Calculated properties

r2SCAN predicts that Sr$_9$LaNi$_5$O$_{20}$ (strontium lanthanum nickel oxide) (Cmmm) has an oxygen p-band centre (occupied states only) of -2.02 eV.